Compound; Case; Method; Remark; Result
silicon adatom on a (001)-oriented, Si/Ti-terminated surface of FeB-structure TiSi; bulk-truncated surface, most stable termination; r2SCAN + transition-state theory with r2SCAN vibrations; "this method missed its lab check on pure metals' adatoms; this ideal face wouldn't be stable in equilibrium"; log10[Dd (cm²/s)] along [010] at T = 300 °C -11.5
the gas-phase dissociative ionization e⁻ + SnCl4(SMe2) → SnCl3(SMe2)⁺ + Cl + 2 e⁻; -; B2GP-PLYP-D3(BJ)//ωB97X-D3(BJ); not checked against measurements; 0 K thermochemical limit for the reaction 10.04 eV
*SiOH → *OH + *Si over Ru(10-11); -; harmonic transition-state theory on RPBE//rev-vdW-DF2; -; "log10 k_fwd (s⁻¹) at 200 °C -4.0; log10 k_fwd (s⁻¹) at 300 °C -1.3; log10 k_fwd (s⁻¹) at 400 °C 0.6; log10 of the reverse rate constant in s⁻¹ at 300 °C, per site at unit coverages 6.4"
amorphous form of In2O3; "In atom (neighbours O at 2.02, 2.04, 2.08 and 2.14 Å; nearest metal In at 3.33 Å; 2.19 Å from the defect) at an O vacancy (charge +2; the missing O was bonded to 4 In; nearest metals In at 2.1 Å, In at 2.2 Å, In at 2.9 Å, In at 3.0 Å and In at 3.9 Å)"; HSE06 ΔSCF on r2SCAN geometries; "not checked against measurements; a learned potential made the glass; without the cell's charged background, about 0.2 eV higher per unit of positive charge"; In 3d core-level shift (CLS) from the mean In binding energy in the pristine film 0.42 eV
the gas-phase dissociative ionization e⁻ + OsF4 → OsF3 + F⁺ + 2 e⁻; -; ωB97M-V//ωB97X-D3(BJ); "not checked against measurements; a ground state's spin is unsure"; 0 K thermochemical limit for the reaction 21.63 eV
a shorted capacitor of tetragonal (P4mm) BaTiO3 (001) between Co-ended CoAl(001) electrodes; 17 cation planes thick, ending in BaO, CsCl-type CoAl strained to fit the film, abrupt single-domain model, planes counted from the interface that the polarization points away from; r2SCAN+rVV10; not checked against measurements; "out-of-plane polar shift between the cation and anion sublattices at cation layer 13 0.08 Å; out-of-plane polar shift between the cation and anion sublattices at cation layer 14 0.10 Å; out-of-plane polar shift between the cation and anion sublattices at cation layer 15 0.07 Å; out-of-plane polar shift between the cation and anion sublattices at cation layer 16 0.12 Å; out-of-plane polar shift between the cation and anion sublattices at cation layer 17 -0.07 Å"
In-Zn-O in the amorphous phase (In:Zn at. ratio 1:3); "O atom (bonded to 1 In and 3 Zn; 3.40 Å from the defect) at an O vacancy holding two H (charge +2; as one H on metal and a hydroxyl; the missing O was bonded to 3 In and 1 Zn; nearest metals Zn at 2.1 Å, In at 2.1 Å, In at 2.2 Å, In at 2.7 Å and Zn at 2.8 Å)"; LAK on r2SCAN geometries; "such values missed their lab check; a learned potential made the glass"; NQCC C_Q for ¹⁷O -1.48 MHz
bare (111)-oriented platinum surface; ordered monolayer of the thiol C8H18S (R-SH → RS* + ½ H2, R = octyl), 3.75 molecules/nm², 1 per cell; rev-vdW-DF2; "this kind of calculation missed its lab check; such changes were mostly too negative"; ΔΦ -2.10 eV
bare (111)-oriented silver surface; ordered monolayer of the phosphonic acid C12H27O3P (R-PO(OH)2 → RPO3H* + ½ H2, R = dodecyl), 3.97 molecules/nm², 2 per cell; BEEF-vdW on rev-vdW-DF2 geometries; "this kind of calculation missed its lab check; such changes were mostly too negative"; ΔΦ -0.40 eV
heavily arsenic-doped 3C-SiC (F-43m, doping concentration 1.5×10²¹ cm⁻³, 3.12% C-site substitution); periodic dopants in the neutral charge state, lattice vectors of the r2SCAN-relaxed undoped host, spin-orbit effects omitted; LAK on r2SCAN geometries; not checked against measurements; "dopant-induced energy shift of the lowest-lying state split from the valence-band edge -0.801 eV; weight of the lowest split VBM level in the spectral function 7 %; ΔE on doping of the 2nd-lowest split VBM level 0.061 eV; weight of the second-lowest split VBM level in the spectral function 91 %"
hydroxylated (0001) surface of α-Al2O3, carrying 15.3 bridging OH per nm², with 4.4 HF per nm² adsorbed; removal of one surface atom as H2O(g), A = 1.37 nm² per surface cell; rev-vdW-DF2//r2SCAN+rVV10; "not checked against measurements; a rebuilt layer, which a real surface needn't reach; an upper bound"; removal energy of the most easily removed site found, with surface species providing any ligands 0.69 eV
Br-covered Cu(100) at a coverage of 3.9 Br atoms/nm², starting from the clean surface; A = 1.01 nm² per surface cell; r2SCAN+rVV10; from a provisional projection; "baseline mean ICOHP per surviving Cu–Cu back bond, prior to modification, surface Cu that goes on to bond 1 added Br -0.91 eV; bond-averaged ICOHP for intact back bonds from surface Cu with 1 added Br to neighboring Cu, after modification -0.87 eV"